Simulation summary

Calculations on CuPd3O6 in R3 with DFT-r2SCAN yield a cell volume per atom of 10.8 Å^3/atom. With DFT-r2SCAN, we obtain for Ta4Nb2C5 in C2/m, no. 12 a cell volume per atom of 12.0 Å^3/atom. Calculations on Tl2PaI2Br4 in C2/m, no. 12 with r2SCAN+rVV10 yield a cell volume per atom of 37.3 Å^3/atom. With DFT-r2SCAN, we obtain for SrCaSi4 in I-4m2, no. 119 a cell volume per atom of 21.6 Å^3/atom.